According to PBE-D3, Cu/[B]-LAU (4 Ge) has a binding energy Eb of adsorbed CO of 190 kJ mol⁻¹, a binding energy Eb of adsorbed CO2 of 45.3 kJ mol⁻¹, a mass density of 2.41 g/cc and a pore limiting diameter of 3.4 Å.